Simulation summary

## stannite Cu2ZnGeSe4 (I-42m), (101) surface
the study of adsorption in HSE06+D4 (starting from r2SCAN's structures) results
HSE06+D4 adsorption energy of sulfur: -0.70 eV

## Ge$_{2}$Si (001) (Imma)
the study of adsorption in HSE06+D4 (starting from r2SCAN's structures) results
HSE06+D4 adsorption energy of sulfur: -0.83 eV

## L12 Cu$_{3}$Al (111)
the study of adsorption in HSE06+D4 (starting from r2SCAN's structures) results
HSE06+D4 adsorption energy of sulfur: -1.57 eV

## Ba$_{3}$GaN$_{3}$ (0001) (P6$_{3}$/m)
the study of adsorption in HSE06+D4 (starting from r2SCAN+rVV10's structures) results
HSE06+D4 adsorption energy of sulfur: -1.47 eV

## Cu$_{3}$As (copper(I) arsenide) (I4/mmm), (101)-oriented surface
the study of adsorption in HSE06+D4 (starting from r2SCAN's structures) results
HSE06+D4 adsorption energy of sulfur: -0.54 eV